Calculated properties

* Nb (100)/MgCN2 (01-12) junction: r²SCAN+rVV10 (remark: this method failed a lab check: work of separation) work per unit area to separate the interface into two free surfaces 1.67 J/m^2
* P63/mmc NiAs(10-10) on Fm-3m CaS(100): r²SCAN+rVV10 (remark: this method failed a lab check: work of separation) work per unit area to separate the interface into two free surfaces 0.473 J/m^2
* MoSi2 (110)/hexagonal MoTe2 (0001) junction, lattice match 2: r²SCAN+rVV10 shortest interatomic distance across the interface 2.81 Å, interface dipole potential -0.0102 eV
* Cr3Te4 bilayer: r²SCAN+rVV10 normal stiffness 48.9 GPa/nm, shear stiffness per unit area 17.5 GPa/nm, van der Waals gap (nucleus to nucleus) 3.16 Å
* NbSi2 (0001)/Rb2SnCl6 (111) junction: r²SCAN+rVV10 shortest interatomic distance across the interface 2.30 Å, interface dipole potential -0.224 eV
* AlTi4N3 (0001)/MgAu (111) junction: r²SCAN+rVV10 work per unit area to separate the interface into two free surfaces 3.38 J/m^2, shortest interatomic distance across the interface 2.62 Å, work function of AlTi4N3 minus that of MgAu 0.518 eV
* Fm-3m Al(100) on Pm-3m SrZrO3(100), fit 3: r²SCAN+rVV10 shortest interatomic distance across the interface 1.88 Å, interface dipole potential 3.79 eV
* PtSi on ZnS(001): DFT-r2SCAN interfacial energy 1.03 J/m^2